Calculated properties

1. C_O defect near the interface between amorphous HfO<sub>2</sub> and the amorphous InGaZn<sub>4</sub>O<sub>7</sub> beneath it, in the amorphous InGaZn<sub>4</sub>O<sub>7</sub>, 3.7 Å away from interface 1: r²SCAN (remark: one site in one model; shallow levels aren't counted; includes a wider rearrangement of the stack) charge state stable throughout the band gap of amorphous InGaZn<sub>4</sub>O<sub>7</sub> 4 e